Calculated properties

tetragonal CoMnNi₆ (P4/mmm), (001)-plane biaxial strain: +1.6% / AM05 / N(EF): 1.188 states/eV per atom / near-EF spin polarization: -62.87 % / maximum spin magnetic moment on a single atom: 3.106 Bohr magnetons
CuZnInSb2 (Pmmm) / DFT (LDA) (remark: doubtful) / N(EF): 0.465 states/eV per atom
ZrHfCu2 (Pmma), at 16 GPa / PBE+SOC (remark: doubtful: the k-mesh, or the interpolation on it, may be too coarse) / N(EF): 0.836 states/eV per atom
cubic TaSi₂ (tantalum disilicide) (Fm-3m) / DFT (PBEsol) / N(EF): 0.814 states/eV per atom / mean magnitude of the group velocity on the Fermi surface: 5.460 10⁵ m/s / relative total energy (Fddd phase taken as zero): 940.0 meV/atom
ZnSiN2 (P-6m2) / DFT (LDA) / N(EF): 0.254 states/eV per atom / mean magnitude of the group velocity on the Fermi surface: 5.520 10⁵ m/s
tetragonal As₂Co₂La (I4/mmm), using the LaCo₂P₂ cell parameters / DFT (PBE) / N(EF): 0.891 states/eV per atom / near-EF spin polarization: 40.93 % / maximum spin magnetic moment on a single atom: 0.254 Bohr magnetons
hexagonal N₂NbTa (P-6m2), at 6 gigapascals / DFT (LDA) / N(EF): 0.183 states/eV per atom / mean magnitude of the group velocity on the Fermi surface: 4.780 10⁵ m/s
cubic CaGa₅ (F-43m), at 0.5 gigapascals / DFT (LDA) / N(EF): 0.594 states/eV per atom
cubic AgMgTlZr (F-43m) / DFT (PBE) / N(EF): 0.429 states/eV per atom / mean magnitude of the group velocity on the Fermi surface: 4.118 10⁵ m/s / G_Hill: 28.56 GPa / polycrystalline Young's modulus (Hill): 76.30 GPa / stiffness matrix element C11: 101.0 GPa / stiffness matrix element C12: 65.83 GPa
hexagonal MoReS₂Se₂ (P-6m2) / DFT (PBE) / N(EF): 0.340 states/eV per atom / near-EF spin polarization: -0.71 % / maximum spin magnetic moment on a single atom: 0.445 Bohr magnetons
tetragonal KLaO₄Ru (I4mm), +4.5% (001) biaxial strain, out-of-plane dimension fixed / DFT (PBE) / N(EF): 1.147 states/eV per atom / E_strain: 49.86 meV/atom / half-trace of the in-plane stress tensor (compression negative): 10.22 GPa
monoclinic HgMo₄Pb (C2/m), at 3 gigapascals / DFT (PBE) / N(EF): 0.669 states/eV per atom
cubic LaB₆ (lanthanum hexaboride) (Pm-3m) / DFT (PBEsol) / N(EF): 0.132 states/eV per atom
rock-salt NbC (Fm-3m) / optB86b-vdW / N(EF): 0.373 states/eV per atom / mean magnitude of the group velocity on the Fermi surface: 8.021 10⁵ m/s
cubic TaTi (Pm-3m) / DFT (PBE) / N(EF): 2.098 states/eV per atom / mean magnitude of the group velocity on the Fermi surface: 3.656 10⁵ m/s
cubic RuSi₂ (Fm-3m), using the NiSi₂ cell parameters / WC / N(EF): 0.709 states/eV per atom / mean magnitude of the group velocity on the Fermi surface: 5.710 10⁵ m/s
LiVSe2 (R-3m), at 6 GPa / DFT (r2SCAN) / N(EF): 0.455 states/eV per atom / mean magnitude of the group velocity on the Fermi surface: 1.425 10⁵ m/s / near-EF spin polarization: 100 % / maximum spin magnetic moment on a single atom: 1.818 Bohr magnetons
hexagonal SiC (carborundum) (P-6m2) / rev-vdW-DF2 / N(EF): 0.285 states/eV per atom / mean magnitude of the group velocity on the Fermi surface: 10.66 10⁵ m/s
Tl2TaNbS5O (Pmmm), at 1 GPa / DFT (PBE) (remark: doubtful) / N(EF): 0.214 states/eV per atom
Mn4N (Pm-3m), -1.2% biaxial strain in the (111) plane / DFT (PBEsol) / N(EF): 1.004 states/eV per atom / near-EF spin polarization: 63.22 % / maximum spin magnetic moment on a single atom: 2.903 Bohr magnetons / E_strain: 4.460 meV/atom / half-trace of the in-plane stress tensor (compression negative): -6.235 GPa [measured: unstrained Mn4N (perovskite type, Pm-3m): ordered moment = 0.9 μB (for Mn, Mn(f) site, antiparallel to Mn(e))]
InAl7 (R-3m) / DFT (LDA) / N(EF): 0.403 states/eV per atom
hexagonal VN (vanadium(III) nitride) (P-6m2), using the TaN cell parameters / PW91 / N(EF): 0.147 states/eV per atom
Pd2HgAg (C2/m), +1% biaxial strain in the (010) plane / DFT (PBEsol) / N(EF): 0.444 states/eV per atom / E_strain: 2.525 meV/atom / half-trace of the in-plane stress tensor (compression negative): 2.259 GPa
rhombohedral CGeSiTa (R3m) / LAK / N(EF): 0.321 states/eV per atom / mean magnitude of the group velocity on the Fermi surface: 6.378 10⁵ m/s